Zr₄HfN₆ (Cmcm, no. 63), dilute Br impurity by r2SCAN => ΔH_sol(Br on N site) 1.53 eV, enthalpy of solution of Br substituting for N at the solubility limit 3.35 eV, ΔV per Br-for-N substitution 16.0 Å^3
GaZn₂CuTe₄ (I-42m, no. 121) by HSEsol => volume per atom 27.3 Å3/atom